Computed values

| Formula | Space group | Case | Theory | Remark | E_vac − E_VBM [eV] |
|---|---|---|---|---|---|
| orthorhombic Mn₂MgSe₃ | No. 71 | (1 0 3) surface plane, Mn2MgSe3 termination above Mn2MgSe3, from the bulk band edges | r²SCAN | - | 4.75 |
| tetragonal Bi₂OSe₂ | No. 129 | (1 0 2) surface plane, Se termination above Se and O, from the bulk band edges | r2SCAN+rVV10 | - | 5.92 |
| orthorhombic CuRb₂Br₃ | No. 62 | (1 0 0) surface plane, Rb termination above Br and Br, from the bulk band edges | HSE06 | - | 4.67 |
| palmierite-type strontium orthovanadate | - | (011̄5) surface plane, O termination above 2 O, from the bulk band edges | HSE06 | - | 7.80 |
| orthorhombic potassium cyanide | No. 59 | (1 0 0) surface plane, a half layer of KCN termination above KCN, from the bulk band edges | r²SCAN | - | 6.31 |
| orthorhombic lithium hydrogen selenite | No. 19 | (1 0 2) surface plane, LiHO₂ termination above O, from the bulk band edges | r²SCAN | - | 7.08 |
| trigonal strontium dodecahydro-closo-dodecaborate | No. 159 | (101̄0) surface plane, H termination above a half layer of H, BH and BH, from the bulk band edges | r²SCAN | - | 8.06 |
| triclinic sodium bichromate | No. 2 | (0 0 1) surface plane, Na termination above Na and 3 O, from the bulk band edges | r²SCAN | - | 6.98 |
| monoclinic Zr₂HfCa₃N₆ | No. 12 | (1 1 2̄) surface plane, 3 N termination above Ca₃HfZr₂, from the bulk band edges | r²SCAN | - | 3.48 |
| KSmS2 | R-3m | (0001) surface, ending in half a plane of K over S, from the bulk band edges | r2SCAN+rVV10 | 4f levels left out | 2.33 |
| rhombohedral LuRbS₂ | No. 166 | (0001) surface plane, a half layer of Rb termination above S, from the bulk band edges | r2SCAN+rVV10 | The ionisation energy lies outside the usual range, so it may be wrong | 1.56 |
| B1 calcium telluride | - | (1 0 0) surface plane, CaTe termination above CaTe, from the bulk band edges | HSE06 | - | 5.01 |